Calculated properties

SnGeMoSiO6 (R3, no. 146) by r2SCAN+rVV10 => mean atomic volume 13.9 A^3/atom